First-principles data

compound, space group, theory, result
orthorhombic Rh2NiB, Pnma, r2SCAN, mean Bader basin volume (Ni) 9.9 Å³; mean Bader basin volume (Rh) 14.4 Å³; mean Bader basin volume (B) 6.8 Å³
Zr2Se3S3, Pm, r2SCAN+rVV10, mean Bader basin volume (Zr) 12.7 Å³; mean Bader basin volume (Se) 26.6 Å³; mean Bader basin volume (S) 26.0 Å³